[a collision-limit estimate on ωB97M(2)//PBE0-D3(BJ)] gas-phase reaction YCl2(OSiMe3) → YCl2 + OSiMe3 (remark: not checked against measurements): log10 of an upper bound on the high-pressure rate constant in s⁻¹ at 200 °C = -43.5, log10 of an upper bound on the high-pressure rate constant in s⁻¹ at 300 °C = -32.6, log10 of an upper bound on the high-pressure rate constant in s⁻¹ at 400 °C = -25.0
[a collision-limit estimate on ωB97M-V//PBE0-D3(BJ)] the gas-phase reaction Zr(NMe2)2(OiPr)2 → Zr(NMe2)2(OiPr) + OiPr (remark: not checked against measurements): log10 of an upper bound on the high-pressure rate constant in s⁻¹ at 200 °C = -34.1, log10 of an upper bound on the high-pressure rate constant in s⁻¹ at 300 °C = -24.6, log10 of an upper bound on the high-pressure rate constant in s⁻¹ at 400 °C = -18.0
[a collision-limit estimate on CCSD(T)//PBE0-D3(BJ)] the gas-phase reaction InMe2(SiH3) → InMe(SiH3) + Me (remark: not checked against measurements): log10 of an upper bound on the high-pressure rate constant in s⁻¹ at 200 °C = -11.4, log10 of an upper bound on the high-pressure rate constant in s⁻¹ at 300 °C = -6.4, log10 of an upper bound on the high-pressure rate constant in s⁻¹ at 400 °C = -2.8
[a collision-limit estimate on ωB97M-V//PBE0-D3(BJ)] gas-phase reaction LaCp2F → LaCp2 + F (remark: not checked against measurements): log10 of an upper bound on the high-pressure rate constant in s⁻¹ at 200 °C = -57.5, log10 of an upper bound on the high-pressure rate constant in s⁻¹ at 300 °C = -44.7, log10 of an upper bound on the high-pressure rate constant in s⁻¹ at 400 °C = -35.7
[a collision-limit estimate on PBE0-D3(BJ)] gas-phase reaction MoF3 → MoF2 + F (remark: not checked against measurements): log10 of an upper bound on the high-pressure rate constant in s⁻¹ at 200 °C = -39.9, log10 of an upper bound on the high-pressure rate constant in s⁻¹ at 300 °C = -29.9, log10 of an upper bound on the high-pressure rate constant in s⁻¹ at 400 °C = -23.0
[a collision-limit estimate on ωB97M-V//PBE0-D3(BJ)] gas-phase reaction InMe2(SiCl3) → InMe2 + SiCl3 (remark: not checked against measurements): log10 of an upper bound on the high-pressure rate constant in s⁻¹ at 200 °C = -12.4, log10 of an upper bound on the high-pressure rate constant in s⁻¹ at 300 °C = -7.0, log10 of an upper bound on the high-pressure rate constant in s⁻¹ at 400 °C = -3.1
[a collision-limit estimate on r2SCAN-D4//PBE0-D3(BJ)] gas-phase reaction ScCp2(NiPr2) → ScCp2 + NiPr2 (remark: not checked against measurements): log10 of an upper bound on the high-pressure rate constant in s⁻¹ at 200 °C = -9.4, log10 of an upper bound on the high-pressure rate constant in s⁻¹ at 300 °C = -4.1, log10 of an upper bound on the high-pressure rate constant in s⁻¹ at 400 °C = -0.4
[a collision-limit estimate on ωB97M-V//PBE0-D3(BJ)] the gas-phase reaction SbCl2(OSiMe3) → SbCl2 + OSiMe3 (remark: not checked against measurements): log10 of an upper bound on the high-pressure rate constant in s⁻¹ at 200 °C = -21.6, log10 of an upper bound on the high-pressure rate constant in s⁻¹ at 300 °C = -14.4, log10 of an upper bound on the high-pressure rate constant in s⁻¹ at 400 °C = -9.3
[a collision-limit estimate on CCSD(T)//PBE0-D3(BJ)] the gas-phase reaction GaCl2Br → GaClBr + Cl (remark: not checked against measurements): log10 of an upper bound on the high-pressure rate constant in s⁻¹ at 200 °C = -26.9, log10 of an upper bound on the high-pressure rate constant in s⁻¹ at 300 °C = -19.2, log10 of an upper bound on the high-pressure rate constant in s⁻¹ at 400 °C = -13.8
[a collision-limit estimate on ωB97M(2)//PBE0-D3(BJ)] the gas-phase reaction InCl(OiPr)2 → In(OiPr)2 + Cl (remark: not checked against measurements): log10 of an upper bound on the high-pressure rate constant in s⁻¹ at 200 °C = -24.5, log10 of an upper bound on the high-pressure rate constant in s⁻¹ at 300 °C = -17.3, log10 of an upper bound on the high-pressure rate constant in s⁻¹ at 400 °C = -12.2
[a collision-limit estimate on ωB97M-V//PBE0-D3(BJ)] gas-phase reaction SiF3I → SiF3 + I (remark: not checked against measurements): log10 of an upper bound on the high-pressure rate constant in s⁻¹ at 200 °C = -19.1, log10 of an upper bound on the high-pressure rate constant in s⁻¹ at 300 °C = -12.9, log10 of an upper bound on the high-pressure rate constant in s⁻¹ at 400 °C = -8.5
[a collision-limit estimate on CCSD(T)//PBE0-D3(BJ)] gas-phase reaction NbO(NH2)3 → NbO(NH2)2 + NH2 (remark: not checked against measurements): log10 of an upper bound on the high-pressure rate constant in s⁻¹ at 200 °C = -24.7, log10 of an upper bound on the high-pressure rate constant in s⁻¹ at 300 °C = -17.3, log10 of an upper bound on the high-pressure rate constant in s⁻¹ at 400 °C = -12.1
[a collision-limit estimate on r2SCAN-D4//PBE0-D3(BJ)] the gas-phase reaction MoO2I2 → MoO2I + I (remark: not checked against measurements): log10 of an upper bound on the high-pressure rate constant in s⁻¹ at 200 °C = -15.0, log10 of an upper bound on the high-pressure rate constant in s⁻¹ at 300 °C = -9.4, log10 of an upper bound on the high-pressure rate constant in s⁻¹ at 400 °C = -5.4
[a collision-limit estimate on ωB97M(2)//PBE0-D3(BJ)] gas-phase reaction SnH2Br2 → SnHBr2 + H (remark: not checked against measurements): log10 of an upper bound on the high-pressure rate constant in s⁻¹ at 200 °C = -16.0, log10 of an upper bound on the high-pressure rate constant in s⁻¹ at 300 °C = -10.2, log10 of an upper bound on the high-pressure rate constant in s⁻¹ at 400 °C = -6.2
[a collision-limit estimate on ωB97M(2)//PBE0-D3(BJ)] the gas-phase reaction InH2(OiPr) → InH(OiPr) + H (remark: not checked against measurements): log10 of an upper bound on the high-pressure rate constant in s⁻¹ at 200 °C = -15.8, log10 of an upper bound on the high-pressure rate constant in s⁻¹ at 300 °C = -10.2, log10 of an upper bound on the high-pressure rate constant in s⁻¹ at 400 °C = -6.3
[a collision-limit estimate on CCSD(T)//PBE0-D3(BJ)] gas-phase reaction [AlMe2Cl]2 → 2 AlMe2Cl (remark: not checked against measurements): log10 of an upper bound on the high-pressure rate constant in s⁻¹ at 200 °C = 5.3, log10 of an upper bound on the high-pressure rate constant in s⁻¹ at 300 °C = 7.7, log10 of an upper bound on the high-pressure rate constant in s⁻¹ at 400 °C = 9.3